Compound & Symmetry & System & Theory & Result & experiment \\
\hline
HgZnAsI (001) surface & Pmma & - & r2SCAN+rVV10 & specific surface energy 0.18 J m⁻² & - \\
In & Fm-3m & - & r2SCAN+rVV10 & formation energy per atom 0.00 eV per atom & - \\
alpha-SrSiO3 & C2/c & N on O's site & the study of a defect (r2SCAN, against HSE06's band edges) & defect formation energy for a midgap Fermi level, minimized over the allowed atomic chemical potentials 1.43 eV & - \\
CuHf3V8O24 & P-1 & - & HSE06 & crystallographic density Dx 4.77 g/cm³; formation energy ΔEcp relative to the most competing phases 52 meV per atom & - \\
BaMgMo6S8 & P1 & - & r2SCAN+rVV10 & magnetic moment per atom 0.00 μB per atom & - \\
Sc2GeSe4 & Fd-3m & - & a fit to the RPA's screening (on r2SCAN's bands) & screening parameter 1.18 Å⁻¹ & - \\
Zn3BeO4 & Pmn21 & - & r2SCAN+rVV10 & formation energy per atom -1.98 eV per atom & - \\
caesium niobate & Pbcm & - & r2SCAN & energy gain on self-trapping of an excess electron 0.74 eV; electron polaron level depth (E_CBM − ε_pol) 1.93 eV; depth of the small electron polaron state localised on niobium 1.93 eV & - \\
Ti3Ru6AlGe2 & Immm & (010) surface & r2SCAN & specific surface energy 2.32 J m⁻² & - \\
MoAg55Al8 & P4/mmm & - & revTPSS & formation energy per atom -0.03 eV per atom & - \\
FePt8 & I4/mmm & - & r2SCAN & shear modulus μ 87 GPa; Young modulus 235 GPa & - \\
Sc8Ti7N14 & R-3m & - & r2SCAN & formation energy per atom -2.01 eV per atom & - \\
Sc3Mg6ReAg8Sn9 & Imm2 & - & r2SCAN & magnetic moment per atom 0.00 μB per atom & - \\
Ir6BeGa4Al & C2/m & - & r2SCAN & atomic volume 13.3 A^3/atom & - \\
Pb2PtSn3O12 & Cmmm & - & the study of doping limits (r2SCAN+rVV10, against HSE06's band edges) & p-type pinning level E_pin − E_VBM -0.29 eV; n-type pinning energy below the CBM -1.52 eV & - \\
hcp Au & P63/mmc & - & r2SCAN+rVV10 & bulk modulus 166 GPa & Au (Fm-3m): bulk modulus = 173.2 GPa (300 K) \\
Ni6PdSi (112) surface & P4/mmm & - & r2SCAN & work function Φ 4.93 eV & - \\
La3Ir2Cu & Pnma & - & r2SCAN & bulk modulus 66 GPa & - \\
Zr2CoAs2 & P-3m1 & - & r2SCAN & magnetic moment per atom 0.00 μB per atom & - \\
trirutile-type nickel tantalate & - & - & r2SCAN+U & bulk modulus 210 GPa & - \\
MgBe2F6 & C2 & - & HSEsol & atomic volume 13.4 A^3/atom & - \\
KInGe4Se6S4 & C2221 & - & r2SCAN+rVV10 & atomic volume 29.2 A^3/atom & - \\
tetragonal Mo5Si3 & I4/mcm & neutral Si vacancy & r2SCAN & formation energy of a vacancy of the most electronegative species 2.54 eV; net moment change per monovacancy (ΔM_vac) 0.00 Bohr magnetons & - \\
KPtGa2 & P21/c & - & HSE06 & calculated lowest direct bandgap 0.22 eV & - \\